According to GGA-PBEsol, zinc-blende SiGe in F-43m has a V/N of 21.4 A^3/atom.
According to PBE+D3, PbCd₄S₄Se in I4̄m2, no. 119 (+3% biaxial strain in the (100) plane) has a directionally averaged hole effective mass (harmonic mean) of 1.422 m_e.
According to GGA-PBE, chalcopyrite ZnSnP₂ has a V/N of 23.2 A^3/atom.
According to GGA-PBE, Pr₃ZnC in Pm3̄m, no. 221 (on the lattice of Pr3CdC) has a magnetic moment per atom of 1.45 μB per atom.